| Compound | System | Theory | Remark | Result |
|---|---|---|---|---|
| Ta at the Σ3 (112)[1-10] CTB in BCC Mo | substituting for Mo, 8.22 solute atoms per nm² | r2SCAN + Landauer transport | this method missed its lab check on pure metals' clean boundaries; the solute hardly binds there; the solute's site lies off the boundary plane; may not be converged | segregation-induced change in GB specific resistance 0.243 fΩ m²; RA product 0.904 fΩ m²; average reflection probability R 52.0 %; ballistic Landauer conductance per unit area 0.5750 ×10¹⁵ S/m² |
| Mo substituting for Ni at the Σ3 (112)[1-10] symmetric tilt grain boundary in CsCl-type NiAl | 1.24 solute atoms per nm² | LAK + Landauer transport | the same calculation in r2SCAN missed its lab check on pure metals' clean boundaries; may not be converged | segregation-induced change in GB specific resistance 0.331 fΩ m²; RA product 0.637 fΩ m²; average reflection probability R 40.0 %; ballistic Landauer conductance per unit area 0.6270 ×10¹⁵ S/m² |
| H solute at the Σ13(320)[001] symmetric tilt grain boundary of fcc Cu | interstitial, 4.34 solute atoms per nm² | PBEsol + Landauer transport | the same calculation in r2SCAN missed its lab check on pure metals' clean boundaries; may not be converged | segregation-induced change in GB specific resistance 0.068 fΩ m²; RA product 0.184 fΩ m²; average reflection probability R 17.7 %; ballistic Landauer conductance per unit area 0.9614 ×10¹⁵ S/m² |
| Mn at the (10-11)[1-210] symmetric tilt grain boundary in hcp Ru | substituting for Ru, 1.52 solute atoms per nm² | r2SCAN + Landauer transport | this method missed its lab check on pure metals' clean boundaries; the functionals differ widely on the added resistance; what a magnetic solute adds depends strongly on the functional; the functionals differ on the solute's moment; may not be converged | segregation-induced change in GB specific resistance 0.085 fΩ m²; RA product 0.369 fΩ m²; average reflection probability R 37.5 %; ballistic Landauer conductance per unit area 1.016 ×10¹⁵ S/m² |
| Co substituting for Al at the Σ3 (112)[1-10] symmetric tilt grain boundary in CsCl-type RuAl | 4.59 solute atoms per nm² | PBEsol + Landauer transport | the same calculation in r2SCAN missed its lab check on pure metals' clean boundaries; what a magnetic solute adds depends strongly on the functional; may not be converged | segregation-induced change in GB specific resistance 0.778 fΩ m²; RA product 1.40 fΩ m²; average reflection probability R 65.7 %; ballistic Landauer conductance per unit area 0.4691 ×10¹⁵ S/m² |
| θ-CuAl2 asymmetric 31° (-5 -3 4)/(-3 2 1) GB with interstitial O | site ranked 80 of 88 from the most stable by a learned potential, 0.91 solute atoms per nm² | LAK + Landauer transport | the same calculation in r2SCAN missed its lab check on pure metals' clean boundaries | segregation-induced change in GB specific resistance 0.072 fΩ m²; RA product 1.11 fΩ m²; mean electron reflectivity seen from the (-5 -3 4) grain 51.4 %; mean electron reflectivity seen from the (-3 2 1) grain 49.9 %; ballistic Landauer conductance per unit area 0.4583 ×10¹⁵ S/m² |